DFT results

formula  space group  case  functional  cell volume per atom [A^3/atom]
AuSnSb  P3m1  at 6 GPa  r2SCAN  23